Simulation summary

| Formula | Symmetry | Theory | Magnetic moment [μB/atom] |
|---|---|---|---|
| Sn4SbSe7 | #8 | rev-vdW-DF2 | 0.00 |